Crystal; Symmetry; Case; Method; Calculated bandgap energy [eV]
PdZr2Ge2; P4/mbm; (100) face, 6.6-Å-thick slab; HSE06; 0.0